Computed values

Task: estimate the PBEsol result for PdO₂F (C222₁) (remark: without LO-TO splitting).
Answer: highest zone-center phonon frequency 1061 cm-1

Task: estimate the BLYP result for MgPbZnSe3 (P3m1) (remark: without LO-TO splitting).
Answer: highest zone-center phonon frequency 264 cm-1

Q: What does PBEsol give for antimony pentoxide (Fdd2) (biaxially strained by +2% in the (001) plane, cell otherwise fixed) (remark: without LO-TO splitting)?
A: The highest zone-center phonon frequency is 812 cm-1.

Q: What does PBEsol give for α-zinc pyrovanadate (shear strain of +1.5% between the [010] and [100] directions) (remark: without LO-TO splitting)?
A: The highest zone-center phonon frequency is 964 cm-1.

Task: estimate the r2SCAN result for LiLa2C3O9F (P-6m2) (remark: without LO-TO splitting).
Answer: highest zone-center phonon frequency 1475 cm-1

Task: estimate the r2SCAN result for YAlO3 (Pnma) (remark: without LO-TO splitting).
Answer: highest zone-center phonon frequency 737 cm-1

Task: estimate the r2SCAN result for MgZn4Se5 (I-4m2) (remark: without LO-TO splitting).
Answer: highest zone-center phonon frequency 338 cm-1

Task: estimate the r2SCAN+rVV10 result for Ti5S2Se6Te2 (P3m1) (remark: without LO-TO splitting).
Answer: highest zone-center phonon frequency 362 cm-1